Simulation summary

compound & space group & system & functional & remark & result \\
\hline
Mg4CuIn & C2/c & - & GAM & doubtful: it includes the strain energy of another functional's geometry & E_f 0.08 eV atom⁻¹ \\
Ruddlesden-Popper K₃Zn₂F₇ & - & calcium substituting for potassium (Ca(K)) (12-fold site), substituted fraction x = 1/6 & PBEsol & - & calculated largest E_g near the Fermi energy 3.886 eV; calculated HOMO-LUMO energy gap ΔE_HL 0.000 eV \\
IrCo₄Al₅ intermetallic & P4/mmm, #123 & (110) surface plane, slab thickness = 8.1 Å & r2SCAN & - & surface energy per unit area 2.37 J/m² \\
Z phase (NbCrN) & - & (110) surface plane, slab thickness = 8.5 Å & PBEsol & - & surface energy per unit area 2.23 J/m² \\